| compound | symmetry | system | method | result | experiment |
|---|---|---|---|---|---|
| Mg2AsI | P3m1 | -1.5% biaxial strain in the (10-10) plane | PET-OMat-S (machine-learned potential) | energy relative to the unstrained cell 3.432 meV/atom; mean in-plane stress, positive in tension -1.379 GPa | - |
| ZnSiO3 | Ibam | -0.5% uniaxial strain along [010] | GGA-PBEsol | lattice constant a 9.405 Å; lattice constant b 10.86 Å; lattice constant c 5.502 Å; density 3.343 g/cm³; mean distance to the nearest neighbour 1.691 Å; shortest distance from O to its first shell of neighbours 1.628 Å | unstrained ZnSiO3 (amorphous): density 3.86 g/cm³ (glass) |